Task: estimate the PBEsol result for filled skutterudite BaGe12Pt4.
Answer: density of states within about 0.4 eV of the Fermi level 0.475 states/eV per atom

Task: estimate the PBEsol result for Hf-site Nb (Nb_Hf) (site 2 of 3) in C4Hf3Si2W3 [P3m1, #156] (11.1% Nb).
Answer: density of states within about 0.4 eV of the Fermi level 0.431 states/eV per atom

Q: What does r2SCAN give for Ta substituting for Y in YNiGe [Pnma] (1 in 8)?
A: The density of states within about 0.4 eV of the Fermi level is 0.506 states/eV per atom.

Task: estimate the mBEEF result for a neutral Pt-on-Si antisite (Pt_Si) (6-fold site) in MgPt4ScSi2 [Amm2, #38] (24-atom cell).
Answer: density of states within about 0.4 eV of the Fermi level 0.379 states/eV per atom